Computed values

With r2SCAN+rVV10, we obtain for trigonal VTe2 (No. 164) (element: Fe) an avg. E_bind per interstitial Fe atom of -0.56 eV, a volumetric strain ΔV/V0 due to filling with Fe of 31.8 % and an energy above competing phases after full Fe insertion of 286 meV/atom.